{"compound": "HgSnS", "space_group": "P21/m", "system": "holes", "method": "HSE06 + spin-orbit coupling", "Seebeck coefficient at 300 K (doping 1e+18 per cm³) [μV/K]": 48, "Seebeck coefficient at 300 K (doping 1e+19 per cm³) [μV/K]": 50, "Seebeck coefficient at 300 K (doping 1e+20 per cm³) [μV/K]": 58, "Seebeck coefficient at 300 K (doping 1e+21 per cm³) [μV/K]": 13}
{"compound": "O₄RuSr", "space_group": "I4₁/amd", "method": "r²SCAN and HSE06", "strongest infrared line [cm-1]": 775, "strongest infrared line's intensity [km/mol]": 1477, "total infrared intensity [km/mol]": 3186, "highest polar longitudinal frequency [cm-1]": 874}